Task: estimate the r2SCAN+rVV10 result for La3IrSe2 in Fddd, orthorhombic.
Answer: lanthanum 5d density of states at the Fermi energy per eV per lanthanum atom 0.80, lanthanum 4f density of states at the Fermi energy per eV per lanthanum atom 0.072, iridium 5d density of states at the Fermi energy per eV per iridium atom 0.089 and selenium 4p density of states at the Fermi energy per eV per selenium atom 0.086

Task: estimate the r2SCAN result for TiAsS in Immm, orthorhombic.
Answer: titanium 3d density of states at the Fermi energy per eV per titanium atom 0.28, arsenic 4s density of states at the Fermi energy per eV per arsenic atom 0.004, arsenic 4p density of states at the Fermi energy per eV per arsenic atom 0.10 and sulfur 3p density of states at the Fermi energy per eV per sulfur atom 0.058

Task: estimate the r2SCAN result for Pd9Ag2Sb in P4/mmm, tetragonal.
Answer: palladium 4d density of states at the Fermi energy per eV per palladium atom 0.81, silver 4d density of states at the Fermi energy per eV per silver atom 0.057, antimony 5s density of states at the Fermi energy per eV per antimony atom 0.042 and antimony 5p density of states at the Fermi energy per eV per antimony atom 0.22

Task: estimate the r2SCAN result for Y2VCoSi2C in Cm, monoclinic.
Answer: yttrium 4d density of states at the Fermi energy per eV per yttrium atom 0.39, vanadium 3d density of states at the Fermi energy per eV per vanadium atom 1.00, cobalt 3d density of states at the Fermi energy per eV per cobalt atom 0.84, silicon 3p density of states at the Fermi energy per eV per silicon atom 0.19 and carbon 2p density of states at the Fermi energy per eV per carbon atom 0.069

Task: estimate the r2SCAN result for Zn5Ga2 in I4/mmm, tetragonal.
Answer: zinc 3d density of states at the Fermi energy per eV per zinc atom 0.009, gallium 4s density of states at the Fermi energy per eV per gallium atom 0.088 and gallium 4p density of states at the Fermi energy per eV per gallium atom 0.26

Q: What does r2SCAN give for Sc6C2NS3 in C2/m, monoclinic?
A: The scandium 3d density of states at the Fermi energy per eV per scandium atom is 0.31, the carbon 2p density of states at the Fermi energy per eV per carbon atom is 0.043, the nitrogen 2p density of states at the Fermi energy per eV per nitrogen atom is 0.028 and the sulfur 3p density of states at the Fermi energy per eV per sulfur atom is 0.036.

Q: What does r2SCAN give for Ni5P4 in P6_3mc, hexagonal?
A: The nickel 3d density of states at the Fermi energy per eV per nickel atom is 0.35 and the phosphorus 3p density of states at the Fermi energy per eV per phosphorus atom is 0.19.

Q: What does r2SCAN give for La7Pt5In6Ge3 in P-6, hexagonal?
A: The lanthanum 5d density of states at the Fermi energy per eV per lanthanum atom is 0.64, the lanthanum 4f density of states at the Fermi energy per eV per lanthanum atom is 0.062, the platinum 5d density of states at the Fermi energy per eV per platinum atom is 0.12, the indium 5s density of states at the Fermi energy per eV per indium atom is 0.014, the indium 5p density of states at the Fermi energy per eV per indium atom is 0.41 and the germanium 4s density of states at the Fermi energy per eV per germanium atom is 0.007.

Q: What does r2SCAN give for NbMoPd4 in Pmmm, orthorhombic?
A: The niobium 4d density of states at the Fermi energy per eV per niobium atom is 0.87, the molybdenum 4d density of states at the Fermi energy per eV per molybdenum atom is 1.20 and the palladium 4d density of states at the Fermi energy per eV per palladium atom is 0.29.

Task: estimate the r2SCAN result for Y2Ru2Sn in Immm.
Answer: yttrium 4d density of states at the Fermi energy per eV per yttrium atom 0.50, ruthenium 4d density of states at the Fermi energy per eV per ruthenium atom 0.78, tin 5s density of states at the Fermi energy per eV per tin atom 0.024 and tin 5p density of states at the Fermi energy per eV per tin atom 0.44

Q: What does r2SCAN give for AgIn2Ga5 in P2_1/m, monoclinic?
A: The silver 4d density of states at the Fermi energy per eV per silver atom is 0.061, the indium 5s density of states at the Fermi energy per eV per indium atom is 0.15, the indium 5p density of states at the Fermi energy per eV per indium atom is 0.31, the gallium 4s density of states at the Fermi energy per eV per gallium atom is 0.084 and the gallium 4p density of states at the Fermi energy per eV per gallium atom is 0.33.

Q: What does r2SCAN give for La2AuGe3 in Fmmm?
A: The lanthanum 5d density of states at the Fermi energy per eV per lanthanum atom is 0.60, the lanthanum 4f density of states at the Fermi energy per eV per lanthanum atom is 0.072, the gold 5d density of states at the Fermi energy per eV per gold atom is 0.074, the germanium 4s density of states at the Fermi energy per eV per germanium atom is 0.035 and the germanium 4p density of states at the Fermi energy per eV per germanium atom is 0.11.

Task: estimate the r2SCAN result for CuAg2Zn4 in P1, triclinic.
Answer: copper 3d density of states at the Fermi energy per eV per copper atom 0.062, silver 4d density of states at the Fermi energy per eV per silver atom 0.036 and zinc 3d density of states at the Fermi energy per eV per zinc atom 0.005

Task: estimate the r2SCAN result for La5AgSi2 in I4/mcm, tetragonal.
Answer: lanthanum 5d density of states at the Fermi energy per eV per lanthanum atom 1.13, lanthanum 4f density of states at the Fermi energy per eV per lanthanum atom 0.090, silver 4d density of states at the Fermi energy per eV per silver atom 0.052 and silicon 3p density of states at the Fermi energy per eV per silicon atom 0.20

Q: What does r2SCAN give for ZrCrGe in Pnma?
A: The zirconium 4d density of states at the Fermi energy per eV per zirconium atom is 0.88, the chromium 3d density of states at the Fermi energy per eV per chromium atom is 0.64, the germanium 4s density of states at the Fermi energy per eV per germanium atom is 0.013 and the germanium 4p density of states at the Fermi energy per eV per germanium atom is 0.17.

Q: What does r2SCAN give for Fe3Rh4 in I4/mmm?
A: The iron 3d density of states at the Fermi energy per eV per iron atom is 0.30 and the rhodium 4d density of states at the Fermi energy per eV per rhodium atom is 0.52.

Task: estimate the r2SCAN result for CaSc5In3 in P6_3/mcm, hexagonal.
Answer: calcium 3d density of states at the Fermi energy per eV per calcium atom 0.19, scandium 3d density of states at the Fermi energy per eV per scandium atom 1.02, indium 5s density of states at the Fermi energy per eV per indium atom 0.003 and indium 5p density of states at the Fermi energy per eV per indium atom 0.11

Q: What does r2SCAN give for PdCu2Ga8 in C2/m, monoclinic?
A: The palladium 4d density of states at the Fermi energy per eV per palladium atom is 0.20, the copper 3d density of states at the Fermi energy per eV per copper atom is 0.11, the gallium 4s density of states at the Fermi energy per eV per gallium atom is 0.11 and the gallium 4p density of states at the Fermi energy per eV per gallium atom is 0.26.

Task: estimate the r2SCAN result for MnCu5Ga2 in P4/mmm.
Answer: manganese 3d density of states at the Fermi energy per eV per manganese atom 0.39, copper 3d density of states at the Fermi energy per eV per copper atom 0.076, gallium 4s density of states at the Fermi energy per eV per gallium atom 0.048 and gallium 4p density of states at the Fermi energy per eV per gallium atom 0.33

Q: What does r2SCAN give for Ca3Mg2In2 in Immm?
A: The calcium 3d density of states at the Fermi energy per eV per calcium atom is 0.40, the indium 5s density of states at the Fermi energy per eV per indium atom is 0.023 and the indium 5p density of states at the Fermi energy per eV per indium atom is 0.46.

Task: estimate the r2SCAN result for Hf2ZrPd3 in P4/mmm, tetragonal.
Answer: hafnium 5d density of states at the Fermi energy per eV per hafnium atom 0.95, zirconium 4d density of states at the Fermi energy per eV per zirconium atom 1.26 and palladium 4d density of states at the Fermi energy per eV per palladium atom 0.24

Q: What does r2SCAN give for Zr3Cu2Zn9 in Immm?
A: The zirconium 4d density of states at the Fermi energy per eV per zirconium atom is 1.08, the copper 3d density of states at the Fermi energy per eV per copper atom is 0.086 and the zinc 3d density of states at the Fermi energy per eV per zinc atom is 0.012.

Q: What does r2SCAN give for TiFeZn4 in F-43m?
A: The titanium 3d density of states at the Fermi energy per eV per titanium atom is 0.79, the iron 3d density of states at the Fermi energy per eV per iron atom is 0.46 and the zinc 3d density of states at the Fermi energy per eV per zinc atom is 0.011.

Task: estimate the r2SCAN result for Ba8Ca3Nb5O24 in I4/mmm.
Answer: barium 5d density of states at the Fermi energy per eV per barium atom 0.026, calcium 3d density of states at the Fermi energy per eV per calcium atom 0.019, niobium 4d density of states at the Fermi energy per eV per niobium atom 0.005 and oxygen 2p density of states at the Fermi energy per eV per oxygen atom 0.39

Task: estimate the r2SCAN result for La2Zn4GeSi3 in P-4m2, tetragonal.
Answer: lanthanum 5d density of states at the Fermi energy per eV per lanthanum atom 0.40, lanthanum 4f density of states at the Fermi energy per eV per lanthanum atom 0.13, zinc 3d density of states at the Fermi energy per eV per zinc atom 0.009, germanium 4s density of states at the Fermi energy per eV per germanium atom 0.053, germanium 4p density of states at the Fermi energy per eV per germanium atom 0.25 and silicon 3p density of states at the Fermi energy per eV per silicon atom 0.18

Q: What does r2SCAN give for Sc2Co5SnB2 in P4/mbm, tetragonal?
A: The scandium 3d density of states at the Fermi energy per eV per scandium atom is 0.20, the cobalt 3d density of states at the Fermi energy per eV per cobalt atom is 0.33, the tin 5s density of states at the Fermi energy per eV per tin atom is 0.016, the tin 5p density of states at the Fermi energy per eV per tin atom is 0.12 and the boron 2p density of states at the Fermi energy per eV per boron atom is 0.088.

Q: What does r2SCAN give for Y2ZrCu4Si4 in Immm?
A: The yttrium 4d density of states at the Fermi energy per eV per yttrium atom is 0.39, the zirconium 4d density of states at the Fermi energy per eV per zirconium atom is 0.99, the copper 3d density of states at the Fermi energy per eV per copper atom is 0.082 and the silicon 3p density of states at the Fermi energy per eV per silicon atom is 0.17.

Q: What does r2SCAN give for Mg5Rh2Pt in Pbam, orthorhombic?
A: The rhodium 4d density of states at the Fermi energy per eV per rhodium atom is 0.63 and the platinum 5d density of states at the Fermi energy per eV per platinum atom is 0.18.

Q: What does r2SCAN give for AgIr2O6 in P-31m, trigonal?
A: The silver 4d density of states at the Fermi energy per eV per silver atom is 0.38, the iridium 5d density of states at the Fermi energy per eV per iridium atom is 0.86 and the oxygen 2p density of states at the Fermi energy per eV per oxygen atom is 0.30.

Q: What does r2SCAN give for Sc3CNS in P-3m1, trigonal?
A: The scandium 3d density of states at the Fermi energy per eV per scandium atom is 0.27, the carbon 2p density of states at the Fermi energy per eV per carbon atom is 0.69, the nitrogen 2p density of states at the Fermi energy per eV per nitrogen atom is 0.022 and the sulfur 3p density of states at the Fermi energy per eV per sulfur atom is 0.050.

Task: estimate the r2SCAN result for ZnGa6Al2 in P-6m2, hexagonal.
Answer: zinc 3d density of states at the Fermi energy per eV per zinc atom 0.010, gallium 4s density of states at the Fermi energy per eV per gallium atom 0.12, gallium 4p density of states at the Fermi energy per eV per gallium atom 0.29 and aluminum 3p density of states at the Fermi energy per eV per aluminum atom 0.26

Task: estimate the r2SCAN result for YPt2In in P2_1/m, monoclinic.
Answer: yttrium 4d density of states at the Fermi energy per eV per yttrium atom 0.44, platinum 5d density of states at the Fermi energy per eV per platinum atom 0.20, indium 5s density of states at the Fermi energy per eV per indium atom 0.13 and indium 5p density of states at the Fermi energy per eV per indium atom 0.42